With DFT (PBE), we obtain for the (110) surface of ZrTiSi4 (F222) (6.4 Å film) a work function of 3.98 eV.

With DFT (r2SCAN), we obtain for a neutral Cs vacancy in Cs2PtI6 (Fm-3m) (36-atom cell) a largest spin moment on one atom of 0.029 μB.